{"compound": "OH-terminated amorphous HfO2 (6.7 OH nm⁻²)", "system": "C atom (bonded to H, O and C) of intact adsorbed benzaldehyde, coverage 0.84 per nm²", "method": "r2SCAN on r2SCAN+rVV10 geometries", "remark": "one small patch, and a learned potential made the glass; less sure, as electrons probably drifted into a level that the hole pulls down", "Bader charge of C (with the core hole, counting its charge) [e]": -0.18, "adsorbate's gain of Bader electrons with the core hole (which overstates the charge transfer)": 0.29}
{"compound": "(101) face of alpha-cristobalite SiO2 with 2.4 O-bound trimethylsilyl groups and 2.4 OH groups per square nanometre", "system": "surface C atom (bonded to 3 H, and to Si of the adsorbate; 0.8 Å below the adsorbate-free surface's top heavy atom) beside reacted SiF4 (split into CH3F3Si (with CH3 from the slab, with no bond to the surface) and F (on Si)), coverage 0.61 per nm²", "method": "r2SCAN on r2SCAN+rVV10 geometries", "remark": "one of several forms of this termination; other products may be lower", "Bader charge of C (ground state) [e]": -0.82, "Bader charge of C (with the core hole, counting its charge) [e]": -1.43}
{"compound": "gaseous butanethiol (BuSH)", "system": "C atom (bonded to 3 H and C), isolated molecule", "method": "r2SCAN on r2SCAN+rVV10 geometries", "Bader charge of C (ground state) [e]": 0.07, "Bader charge of C (with the core hole, counting its charge) [e]": -1.08}
{"compound": "bare β-Si3N4(0001)", "system": "C atom (in C2H3O; bonded to 3 H and C) of reacted acetic acid (split into C2H3O (on N and Si) and OH (on Si)), coverage 0.67 per nm²", "method": "r2SCAN on r2SCAN+rVV10 geometries", "remark": "the surface is metastable, as it has a lower form; other products may be lower", "Bader charge of C (ground state) [e]": 0.02, "Bader charge of C (with the core hole, counting its charge) [e]": -1.11, "adsorbate's gain of Bader electrons with the core hole (which overstates the charge transfer)": 0.33}
{"compound": "clean Ru(0001)", "system": "C atom (in C10H9Ru; bonded to H, 2 C and Ru; one of 7 alike) of reacted RuCp2 (split into C10H9Ru (on Ru) and H (on Ru)), coverage 0.99 per nm²", "method": "r2SCAN on r2SCAN+rVV10 geometries", "remark": "other products may be lower", "Bader charge of C (ground state) [e]": -0.15, "Bader charge of C (with the core hole, counting its charge) [e]": -1.25, "adsorbate's gain of Bader electrons with the core hole (which overstates the charge transfer)": 0.79, "range of the initial-state C 1s shifts over the like atoms (highest less lowest) [eV]": 0.23}
{"compound": "bare CoSi2(111) slab whose topmost trilayer is Si–Co–Si", "system": "C atom (bonded to 3 H and S) of intact adsorbed MeSH, coverage 0.91 per nm²", "method": "r2SCAN on r2SCAN+rVV10 geometries", "Bader charge of C (ground state) [e]": -0.14, "Bader charge of C (with the core hole, counting its charge) [e]": -1.14, "adsorbate's gain of Bader electrons with the core hole (which overstates the charge transfer)": 0.57}
{"compound": "gaseous (1,5-cyclooctadiene)dimethylplatinum (PtMe2(cod))", "system": "C atom (bonded to 3 H and Pt; one of 2 alike), isolated molecule", "method": "r2SCAN on r2SCAN+rVV10 geometries", "Bader charge of C (ground state) [e]": -0.23, "Bader charge of C (with the core hole, counting its charge) [e]": -1.07}
{"compound": "clean Co(0001)", "system": "C atom (bonded to H and 2 C; one of 3 alike) of intact adsorbed benzene, coverage 1.19 per nm²", "method": "r2SCAN on r2SCAN+rVV10 geometries", "Bader charge of C (ground state) [e]": -0.24, "Bader charge of C (with the core hole, counting its charge) [e]": -1.24, "adsorbate's gain of Bader electrons with the core hole (which overstates the charge transfer)": 0.83}
{"compound": "gaseous isobutane", "system": "C atom (bonded to H and 3 C), isolated molecule", "method": "r2SCAN on r2SCAN+rVV10 geometries", "Bader charge of C (ground state) [e]": 0.10, "Bader charge of C (with the core hole, counting its charge) [e]": -1.05}
{"compound": "clean Mo(110)", "system": "C atom (bonded to 3 H and C; one of 2 alike) of intact adsorbed SiMe3(NEt2), coverage 0.89 per nm²", "method": "r2SCAN on r2SCAN+rVV10 geometries", "Bader charge of C (ground state) [e]": 0.01, "range of the initial-state C 1s shifts over the like atoms (highest less lowest) [eV]": 0.08}
{"compound": "(0001)-oriented α-Al2O3 with its surface hydroxylated to 15.3 bridging OH per nm²", "system": "C atom (in a molecule with no bond to the surface; bonded to H, O and 2 C) of intact adsorbed iPrOH, coverage 0.73 per nm²", "method": "r2SCAN on r2SCAN+rVV10 geometries", "Bader charge of C (ground state) [e]": 0.65, "Bader charge of C (with the core hole, counting its charge) [e]": -0.55, "adsorbate's gain of Bader electrons with the core hole (which overstates the charge transfer)": 0.08}
{"compound": "clean β-Ga2O3(010) surface", "system": "C atom (in C5HF6O2; bonded to 3 F and C; C-F 1.31 to 1.42 Å, C-C 1.57 Å) of reacted hexafluoroacetylacetone (enol) (split into C5HF6O2 (on Ga and O) and H (on O)), coverage 0.73 per nm²", "method": "r2SCAN on r2SCAN+rVV10 geometries", "remark": "the surface is metastable, as it has a lower form; other products may be lower", "Bader charge of C (ground state) [e]": 1.80}
{"compound": "Si(100)-(2×1) with every dimer capped by one OH and one H, the OH groups aligned on one side of the row", "system": "C atom (in C9H24HfN3; bonded to 3 H and N; one of 3 alike) of the adsorbed product of the step O-H* + Hf(NEtMe)4 → O-Hf(NEtMe)3* + HNEtMe, coverage 0.85 per nm²", "method": "r2SCAN on r2SCAN+rVV10 geometries", "remark": "the product may have lower forms", "Bader charge of C (ground state) [e]": 0.39, "Bader charge of C (with the core hole, counting its charge) [e]": -0.73, "adsorbate's gain of Bader electrons with the core hole (which overstates the charge transfer)": 0.12, "range of the initial-state C 1s shifts over the like atoms (highest less lowest) [eV]": 0.06}
{"compound": "clean Al(111)", "system": "C atom (in C2H6In; bonded to 3 H and In; one of 2 alike) of reacted InMe3 (split into C2H6In (on Al) and CH3 (on Al)), coverage 0.91 per nm²", "method": "r2SCAN on r2SCAN+rVV10 geometries", "remark": "other products may be lower", "Bader charge of C (ground state) [e]": -0.36, "Bader charge of C (with the core hole, counting its charge) [e]": -1.22, "adsorbate's gain of Bader electrons with the core hole (which overstates the charge transfer)": 0.70}
{"compound": "OH-terminated amorphous InGaZnO4 (6.9 OH nm⁻²)", "system": "C atom (bonded to 3 H and C; one of 2 alike) of intact adsorbed iPrOH, coverage 0.86 per nm²", "method": "r2SCAN on r2SCAN+rVV10 geometries", "remark": "one small patch, and a learned potential made the glass; the surface is metastable, as it has a lower form", "Bader charge of C (ground state) [e]": 0.02, "Bader charge of C (with the core hole, counting its charge) [e]": -1.11, "adsorbate's gain of Bader electrons with the core hole (which overstates the charge transfer)": 0.10}
{"compound": "clean Rh(111)", "system": "C atom (bonded to O and 2 C, and to Rh of the surface) of intact adsorbed acetone, coverage 1.01 per nm²", "method": "r2SCAN on r2SCAN+rVV10 geometries", "Bader charge of C (ground state) [e]": 0.47, "Bader charge of C (with the core hole, counting its charge) [e]": -0.49, "adsorbate's gain of Bader electrons with the core hole (which overstates the charge transfer)": 0.88}